Computed values

Formula & Space group & System & Functional & Shortest Br-Hf interatomic distance [angstrom] & Shortest Br-N interatomic distance [angstrom] & off-center displacement of Br from the vacancy at the nearest ideal N site [angstrom] \\
\hline
HfN & Fm-3m & Br bound to the N vacancy, Br coordination: 6 Hf + 12 N & r2SCAN meta-GGA & 2.53 & 3.20 & 0.00 \\